ScFe₆Sn₆ (space group P6/mmm), Zn incorporated on the Sn sublattice (site 3 of 3), 1 out of 18 / DFT (r2SCAN) / density of states within about 0.4 eV of the Fermi level: 0.480 states/eV per atom / spin polarisation near the Fermi level: -18.40 % / net spin moment of the cell: 43.33 μB / largest spin moment on one atom: 2.698 μB
triiron tetraoxide (Fe₃O₄) (space group Amm2) / OFR2 / density of states within about 0.4 eV of the Fermi level: 0.400 states/eV per atom / largest spin moment on one atom: 3.682 μB [measured: Fe3O4 (Fd-3m): ordered moment = 4 μB (powder, for Fe, 298 K, A (tetrahedral) site, room temperature uncertain)]
Ba2EuNbO6 (space group I4/m) / DFT (r2SCAN) / density of states within about 0.4 eV of the Fermi level: 0.282 states/eV per atom / spin polarisation near the Fermi level: 100 % / largest spin moment on one atom: 5.895 μB
Ti2GaC MAX phase (space group P63/mmc), Si substituting for C, 25% Si / DFT (LDA) / density of states within about 0.4 eV of the Fermi level: 0.564 states/eV per atom
1T-platinum(IV) selenide, Ta incorporated on the Pt sublattice, 1 out of 18 / rVV10 / density of states within about 0.4 eV of the Fermi level: 0.329 states/eV per atom
rhombohedral LaNiO₃, Te incorporated on the Ni sublattice, 25% Te doping / DFT (r2SCAN) / density of states within about 0.4 eV of the Fermi level: 0.007 states/eV per atom / net spin moment of the cell: 6 μB / largest spin moment on one atom: 1.680 μB
Sc₄Rh₇Ge₆ (space group Im3̄m), Hf incorporated on the Sc sublattice, 1 out of 8 / rev-vdW-DF2 / density of states within about 0.4 eV of the Fermi level: 0.436 states/eV per atom
Mg₇Sn (space group I4/mmm), Bi incorporated on the Sn sublattice, 1 out of 9 / hybrid DFT (HSE06) / density of states within about 0.4 eV of the Fermi level: 0.343 states/eV per atom
Co₆BGe₂ (space group P6̄2m), neutral antisite Co on the Ge sublattice, periodic cell with 27 atoms / DFT (r2SCAN) / density of states within about 0.4 eV of the Fermi level: 0.787 states/eV per atom / spin polarisation near the Fermi level: -68.03 % / net spin moment of the cell: 26.18 μB / largest spin moment on one atom: 1.910 μB
Ti₆Ga₂N (space group P4/mmm), neutral antisite Ga on the Ti sublattice (14-fold site), periodic cell with 36 atoms / r2SCAN-L / density of states within about 0.4 eV of the Fermi level: 1.030 states/eV per atom
SrAuSi (space group P3m1) / HSE03 / density of states within about 0.4 eV of the Fermi level: 0.473 states/eV per atom
D022 niobium trialuminide, Be incorporated on the Al sublattice (site 1 of 2), 16.7% Be doping / r2SCAN+rVV10 / density of states within about 0.4 eV of the Fermi level: 0.297 states/eV per atom
In₂GaBSb₄ (space group Pmm2), neutral antisite Ga on the In sublattice, periodic cell with 32 atoms / DFT (PBEsol) / density of states within about 0.4 eV of the Fermi level: 0.095 states/eV per atom
MgPt4Pd4 (space group I4/mmm) / DFT (r2SCAN) / density of states within about 0.4 eV of the Fermi level: 0.963 states/eV per atom / shear modulus (Hill average): 71.82 GPa / Young's modulus (Hill average): 192.7 GPa / elastic constant C11: 293.3 GPa / elastic constant C12: 129.7 GPa / elastic constant C13: 178.8 GPa
molybdenum diarsenide (MoAs₂) (space group C2/m), Si incorporated on the Mo sublattice, 1 out of 12 / DFT (r2SCAN) / density of states within about 0.4 eV of the Fermi level: 0.385 states/eV per atom
Ru₅Rh₇ (space group P2/m) / TM / density of states within about 0.4 eV of the Fermi level: 1.063 states/eV per atom